DFT results

According to MACE-MPA-0 (machine-learned potential), Fe2CoAl [P4/mmm] (remark: doubtful: it relaxed to a cell whose proportions differ from the given one's by over 8%) has a min. optical phonon freq. at Γ (imag. as negative) of 182.6 cm⁻¹.
At the PET-OMat-S (machine-learned potential) level, BaMg2Tl [Fm-3m] shows a min. optical phonon freq. at Γ (imag. as negative) of 62.24 cm⁻¹.
At the PET-OMAD-S (machine-learned potential) level, AgCuZn3 [P3m1] shows a min. optical phonon freq. at Γ (imag. as negative) of 52.22 cm⁻¹.
According to PET-OMAD-S (machine-learned potential), ZrW2TiC4 [C2/m] has a min. optical phonon freq. at Γ (imag. as negative) of 121.5 cm⁻¹.